Calculated properties

When hydrogen interstitial at an edge dislocation with Burgers vector b = 1/2⟨110⟩ in Cu [Fm-3m] (Burgers vector 1/2⟨110⟩, line along ⟨112⟩, glide plane (111), one defect per 8.7 Å of line) is calculated with PBEsol, the distance from H to its nearest atom (in the bulk) is 1.82 Å and the Löwdin charge of H (in the bulk) is -0.34 e.
When randomly distributed substitutional N on C sites in C1 Ti1 [Fm-3m] (2.9 per 100 lattice sites, or 6% of the C sites) is calculated with PBEsol, the density of states at the Fermi level is 0.17 states/(eV atom).
We ran r2SCAN ΔSCF on r2SCAN+rVV10 geometries on a surface O atom (bonded to H, and to Ga of the adsorbate; accepting an H bond from O; 1.2 Å above the adsorbate-free surface's top heavy atom) beside reacted GaMe (split into GaHO (with OH from the slab, with no bond to the surface) and CH3 (on Si)) on OH-terminated α-cristobalite SiO2(101) bearing 4.9 single Si–OH groups per square nanometer (coverage 0.61 per nm²) (remark: its lab check passed, but had no case like this; other products may be lower) and found that its core-level O 1s binding energy (from the vacuum level of the adsorbate-free surface, calibrated to one measured line) is 536.96 eV, its core-level O 1s binding-energy shift (relative to the substrate's own line) is -1.01 eV, its initial-state part of the O 1s shift (relative to the substrate's own line) is -0.85 eV and its final-state (screening) part of the O 1s shift (relative to the substrate's own line) is -0.16 eV.
When antipolar orthorhombic (Pbca) Hf0.5Zr0.5O2 with Ca on 6.25% of the cation sites and compensating vacancies on 3.12% of the O sites (stress-free, one quasi-random Hf15Zr15Ca2O62 cell) is calculated with HSE06 on r2SCAN+rVV10 geometries (remark: not checked against measurements), the highest filled level relative to the polar Pca21 phase's (aligned at the anions) is -0.12 eV and the lowest empty level relative to the polar Pca21 phase's (aligned at the anions) is 0.09 eV.
We ran a collision-limit estimate on CCSD(T)//PBE0-D3(BJ) on the gas-phase reaction Ag(hfac)(OH2) → Ag(hfac) + H2O (hfac: hexafluoroacetylacetonato) (remark: not checked against measurements) and found that its log10 of an upper bound on the high-pressure rate constant in s⁻¹ (200 °C) is 10.1, its log10 of an upper bound on the high-pressure rate constant in s⁻¹ (300 °C) is 11.2 and its log10 of an upper bound on the high-pressure rate constant in s⁻¹ (400 °C) is 12.0.
When one N atom replacing one O atom in amorphous In-Ga-Zn oxide (In:Ga:Zn atomic ratio 1:1:2) (at an O site originally bonded to Zn at 1.92 Å, Zn at 1.95 Å, In at 2.11 Å, Fermi level at the conduction band minimum, against ½N2 and ½O2) is calculated with r²SCAN (remark: a learned potential made the glass; not checked against measurements, and a related check on crystals missed; a single hole may be bound too weakly; one site in one model), the formation energy (charge 0) is 4.58 eV.
When gaseous MoBr4 is calculated with ωB97M-V//PBE0-D3(BJ), the energy of the broken-symmetry singlet relative to the triplet is 30.7 kJ/mol.
We ran r²SCAN on Ge at the Σ13 (431)[-111] symmetric tilt grain boundary in bcc Mo (most stable site, one solute atom per 1.01 nm²) and found that its shortest Ge-Mo distance from the solute is 2.51 Å, its Bader charge of the Ge solute is -0.73 e and its Voronoi volume of the Ge solute is 15.5 Å³.
We ran LDA on Ti-substituted Pbca ZrO2 (antipolar orthorhombic), Ti/(all cations) = 6.25% (clamped to the polar phase's (111) plane at -1% biaxial strain, in its own lowest orientation, one quasi-random Zr30Ti2O64 cell) (remark: not checked against measurements) and found that its energy relative to the polar Pca21 film is -15.5 meV per formula unit.
When a vacancy of O in α-Al2O3 [R-3c] (charge -1, spin 1/2, about C1 symmetry, nucleus: O with 3 Al at 1.78 to 1.87 Å, 4.47 Å from the atom with the most spin) is calculated with r2SCAN on HSE06 geometries (remark: this charge is never the stable one; in a test radical the isotropic part was over 25% off the all-electron value), the isotropic ¹⁷O hyperfine coupling a is -98.8 MHz and the axial ¹⁷O hyperfine coupling b (A∥ = a + 2b) is -7.59 MHz.
When gaseous BMe2(O2CH) (name: (formato)dimethylborane) is calculated with ωB97M-V//ωB97X-D3(BJ), the C 2p share of the orbital emptied by vertical ionization is 66 %, the B 2p share of the orbital emptied by vertical ionization is 17 %, the H 1s share of the orbital emptied by vertical ionization is 11 % and the root-mean-square radius of the orbital emptied by vertical ionization is 1.7 Å.
When vacant O site near the boundary between non-crystalline Al2O3 and non-crystalline InGaZn4O7 (5.2 Å into the amorphous Al2O3 from interface 1, at a site bonded to 3 Al) is calculated with r²SCAN (remark: one site in one model; shallow levels aren't counted; a nearby site is lower; a lower state of another sort isn't counted; includes a wider rearrangement of the stack; a lower structure may be missing), the stable charge across the gap of amorphous InGaZn4O7 is 2 e.
When an O atom (bonded to 3 Ga; 3.47 Å from the defect) at interstitial H (charge +1; as a hydroxyl; nearest metals Ga at 2.4 Å, Ga at 2.5 Å, Ga at 2.5 Å, Ga at 2.7 Å and Ga at 2.8 Å) in a-Ga2O3 is calculated with r²SCAN (remark: not checked against measurements; a learned potential made the glass; without the cell's charged background, about 0.2 eV higher per unit of positive charge; with the core hole its sign may differ), the initial-state O 1s binding-energy shift (relative to its element's mean in the defect-free film) is 0.16 eV and the initial-state O 1s binding-energy shift (relative to the same atom without the defect) is -0.13 eV.
When TiO2 in the rutile structure ((101) film strained 50% of the way to the lattice of WO2, space group P1, the ideal rutile cell's axes, single domain at 0 K and fixed strain) is calculated with LDA (remark: the same calculation in r2SCAN+rVV10 missed its lab check; r2SCAN+rVV10 missed a lab check of how strain shifts anatase's soft mode; undoped rutile TiO2 comes out much too soft), the polarization induced by 1 MV/cm (normal to the film, in the softer sense) is 30.11 μC/cm² and the energy density stored at 1 MV/cm (normal to the film, in the softer sense) is 12.01 J/cm³.
When the gas-phase dissociative ionization e⁻ + MgH(NMe2) → MgH⁺ + NMe2 + 2 e⁻ is calculated with PBE0-D3(BJ)//ωB97X-D3(BJ) (remark: not checked against measurements), the thermochemical threshold energy at 0 K is 9.77 eV.
When gaseous AgCl⁺ (doublet, cation of: silver monochloride) is calculated with ωB97X-D3(BJ), the zero-point energy is 0.012 eV and the harmonic wavenumber is 187 cm-1.
We ran PBEsol on Cl substituting for Si at the coincidence interface of tetragonal MoSi2(110) with Ta-terminated WC-type TaN(0001) (one solute atom per 0.71 nm², matched at 4:9 surface cells, rotated by 0.1°, TaN strained by 2.8% and 2.5%) (remark: not checked against measurements; an idealized interface, with no sites tried inside the TaN) and found that its segregation energy from a substitutional site in bulk MoSi2 (negative if bound) (most stable site) is -1.20 eV.
We ran scalar-relativistic Hartree-Fock on the isolated neutral O–In diatomic system (lowest electronic state found, spin-unrestricted) (remark: unlike r2SCAN's) and found that its net number of unpaired spins (0.25 Å apart) is 3 and its net number of unpaired spins (0.3 Å apart) is 3.
When the W_{Al} defect in Al1 Cu1 [C2/m] (the 4i Al site whose nearest neighbor is Cu at 2.50 Å, cell with β = 125°) is calculated with RPBE + defect scattering theory (remark: not checked against measurements), the residual resistivity in the dilute limit (averaged over directions) is 37.5 μΩ cm per at.%.
We ran scalar-relativistic ωB97M-V on an isolated pair of neutral Zr and Nb atoms (lowest electronic state found, relative to the separate atoms) (remark: not checked against measurements) and found that its interaction energy (0.3 Å apart) is 9994.2 eV, its interaction energy (0.35 Å apart) is 6727.9 eV, its interaction energy (0.4 Å apart) is 4782.2 eV, its interaction energy (0.45 Å apart) is 3394.0 eV, its interaction energy (0.5 Å apart) is 2424.4 eV and its interaction energy (0.6 Å apart) is 1341.7 eV.
We ran r²SCAN on Re on Ir's site at the top of the slip by 1/6[11-2] on (111) in Ir [Fm-3m] (remark: not checked against measurements) and found that its segregation energy (on the site nearest the fault plane, negative if bound) is 0.100 eV, its segregation energy (on the lowest site near the fault, negative if bound) is -0.131 eV and its change in the fault energy per 1% of sites (estimated for a dilute random solution) is -1.2 mJ/m².
When a surface Hf atom (bonded to 6 O, and to F of the adsorbate; 1.9 Å below the adsorbate-free surface's top heavy atom) beside intact adsorbed SF6 on hydroxylated monoclinic HfO2(-111), with 2.3 terminal OH and 2.3 bridging OH per nm² (coverage 0.76 per nm²) is calculated with r2SCAN on r2SCAN+rVV10 geometries, the Bader charge of Hf (ground state) is 2.63 e and the Bader charge of Hf (with the core hole, counting its charge) is 2.78 e.
We ran ωB97M-V//ωB97X-D3(BJ) on gaseous TaOBr2 (name: dibromooxotantalum) and found that its change in the cation's energy on relaxing from the neutral's geometry is -0.41 eV and its change in the anion's energy on relaxing from the neutral's geometry is -0.05 eV.
When an O atom (bonded to 1 In, 1 Ga and 1 Zn at 1.85 to 2.13 Å) in amorphous InGaZnO_x (In/Ga/Zn molar ratio 1/2/1) (defect-free, quenched sample 2) is calculated with LAK on r2SCAN geometries (remark: such values missed their lab check; a learned potential made the glass), the quadrupole coupling C_Q of ¹⁷O is 4.09 MHz.
We ran r²SCAN on Fe on Mg's site in MgO [Fm-3m] (charge +1, 5 unpaired electrons) and found that its on-site force constant of Fe (in any direction) is 15.7 eV/Å².
When P42/nmc-phase Hf0.5Zr0.5O2 whose cation sites are 3.12% Ca and whose O sites are 1.56% vacant, the vacancies compensating the dopant (clamped to the polar phase's (111) plane at -1% biaxial strain, in its own lowest orientation, one quasi-random Zr16Hf15CaO63 cell) is calculated with r²SCAN (remark: not checked against measurements; the tetragonal cell is distorted, and is tetragonal only on average), the mean optical permittivity is 4.83.
We ran r2SCAN+rVV10 on a C atom (bonded to O and Mo, and to 2 Ta of the surface; one of 2 alike) of intact adsorbed Mo(CO)6 on clean, distorted cubic TaN(100) surface (coverage 0.65 per nm²) (remark: the thin slab distorts; the surface is metastable, as it has a lower form) and found that its bond length C-O is 1.28 Å, its bond length C-Mo is 2.29 Å, its shortest bond length C-Ta (to the surface) is 2.03 Å, its longest bond length C-Ta (to the surface) is 2.47 Å and its height above the adsorbate-free surface's top heavy atom is 1.3 Å.
When the reaction SiBr* → Br* + Si* on Si-terminated TiSi(210) (axes b < c < a) is calculated with RPBE//rev-vdW-DF2, the activation barrier from the adsorbed reactant is 0.11 eV.
When the aqueous reaction H2O + Ga(OH)2(OGaF(OH)(H2O))(H2O) → GaF(OH)2(H2O) + Ga(OH)3(H2O) (undissociated molecules at 1 mol/L in pure water, no explicit solvent) is calculated with ωB97M-V/C-PCM//B3LYP-D4 (remark: checked against only a few measurements), the Gibbs energy of reaction at 25 °C is 42.1 kJ/mol.
When the gas-phase reaction Al(CH3CH(CH2)CH3)2(MeCp) → Al(MeCp) + CH3CH(CH3)CH2CH2CH(CH3)CH3 is calculated with r2SCAN+rVV10//PBE0-D3(BJ) (remark: not checked against measurements), the reaction enthalpy at 298 K is 48.1 kJ/mol.
When the reaction HCl(g) → HCl(surface, split or whole) on anatase TiO2 (001), hydroxylated with 4.7 terminal OH per nm², at a HCl coverage of 3.1 per nm² (1.28 nm² cell) is calculated with r2SCAN+rVV10 (remark: not checked against measurements), the mean reaction energy (from zero up to this coverage) is -1.13 eV and the mean reaction energy (from 1.6 per nm² up to this coverage) is -1.15 eV.
We ran r2SCAN-D4//PBE0-D3(BJ) on the gas-phase reaction HfCp2F2 → HfCp2F + F (remark: not checked against measurements) and found that its bond dissociation enthalpy at 298 K is 603.7 kJ/mol.